crystal, symmetry, functional, states at the Fermi level [per eV per atom]
La₈CoSn₂, #12, DFT (r2SCAN), 0.80
CaAgZn₂, #63, DFT (r2SCAN), 0.51
Pd5SnBi, P4/mmm, DFT (r2SCAN), 0.30
BaIrP, P213, DFT (r2SCAN), 0.28